Computed values

## orthorhombic NbSeTe in #44
GGA-PBEsol results
density: 6.42 g cm⁻³
ΔE vs. competing phases: 63 meV atom⁻¹
density of states at the Fermi level: 0.82 per eV per atom

## cubic HfIrLuRh in #216
LDA results
density: 15.80 g cm⁻³
ΔE vs. competing phases: 31 meV atom⁻¹
density of states at the Fermi level: 0.56 per eV per atom

## orthorhombic LiO2V in #36
r2SCAN+U results
density: 4.07 g cm⁻³
ΔE vs. competing phases: 38 meV atom⁻¹
measured: LiO2V (R-3m): density = 4.4 g/cm³

## monoclinic CoNi2O6Rb in #12
r2SCAN+U results
density: 4.40 g cm⁻³
ΔE vs. competing phases: -36 meV atom⁻¹

## Cu3VO4 in I-42m
r2SCAN+U results
density: 5.40 g cm⁻³
ΔE vs. competing phases: 6 meV atom⁻¹

## orthorhombic BeGeTeZr2 in #59
r2SCAN+rVV10 results
density: 6.60 g cm⁻³
crystal binding energy relative to isolated atoms: 5.37 eV atom⁻¹
density of states at the Fermi level: 0.292 per eV per atom

## tetragonal Cr3Lu6O40Th11 in #111
r²SCAN results
density: 8.81 g cm⁻³
ΔE vs. competing phases: 5 meV atom⁻¹
crystal binding energy relative to isolated atoms: 7.23 eV atom⁻¹

## Ag6Zn3Si5Te12 in R3
r²SCAN results
density: 5.56 g cm⁻³
ΔE vs. competing phases: 46 meV atom⁻¹
crystal binding energy relative to isolated atoms: 2.95 eV atom⁻¹

## tetragonal Ga2Ge2Se in #141
r²SCAN results
density: 5.09 g cm⁻³
ΔE vs. competing phases: 18 meV atom⁻¹
crystal binding energy relative to isolated atoms: 3.46 eV atom⁻¹
density of states at the Fermi level: 0.01 per eV per atom

## tetragonal As2Be3Se2 in #141
r²SCAN results
density: 4.42 g cm⁻³
ΔE vs. competing phases: 29 meV atom⁻¹
crystal binding energy relative to isolated atoms: 3.78 eV atom⁻¹

## SrSb3 in C2/m
r²SCAN results
density: 5.49 g cm⁻³
ΔE vs. competing phases: 64 meV atom⁻¹
density of states at the Fermi level: 0.03 per eV per atom

## orthorhombic Mn5NiO12 in #65
r2SCAN+U results
density: 5.31 g cm⁻³
ΔE vs. competing phases: 66 meV atom⁻¹

## Mg3PN in Pm-3m
r²SCAN results
density: 2.74 g cm⁻³
ΔE vs. competing phases: 14 meV atom⁻¹
crystal binding energy relative to isolated atoms: 3.54 eV atom⁻¹

## monoclinic BaO12Si4V2 in #12
r2SCAN+U results
density: 3.99 g cm⁻³
ΔE vs. competing phases: 101 meV atom⁻¹

## Si2ON2 in Imm2
r²SCAN results
density: 2.78 g cm⁻³
ΔE vs. competing phases: 35 meV atom⁻¹
crystal binding energy relative to isolated atoms: 6.15 eV atom⁻¹
measured: Si2ON2 (sinoite, Cmc21): density = 2.84 g/cm³ (calculated from X-ray cell)

## monoclinic O4SiTe in #11
r2SCAN+D4 results
density: 4.49 g cm⁻³
ΔE vs. competing phases: 58 meV atom⁻¹